Calculated properties

Compound  Case  Functional  Remark  Isotropic hyperfine constant a(²⁹Si) [MHz]  ²⁹Si anisotropic hyperfine parameter b (with A∥ = a + 2b) [MHz]
zinc-blende carborundum  Si_C, 3C polytype, charge +1, spin 1/2, about Cs symmetry, nucleus: Si with 3 C at 1.87 to 1.88 Å and 1 Si at 2.16 Å, 2.16 Å from the atom with the most spin  DD-PBE0 on HSE06 geometries  the isotropic part lacks core polarization  8.52  -1.17
diamond cubic elemental silicon  Te_Si-O_i complex, charge +1, spin 1/2, about Cs symmetry, nucleus: Si with 4 Si at 2.35 to 2.36 Å, 3.63 Å from the atom with the most spin, mean of 2 alike  HSE06  probably depends on the cell's size; rough, as it's sensitive to the k-mesh; the isotropic part lacks core polarization  -15.6  -0.59